formula & case & method & remark & energy change on moving the solute from an interstitial site in bulk Mo to the segregation site [eV] \\
\hline
H at the Σ5 (310)[001] symmetric tilt grain boundary in bcc Mo & most stable interstitial site, one solute atom per 0.78 nm² & DFT (r2SCAN) & this method missed its lab check & -0.77 \\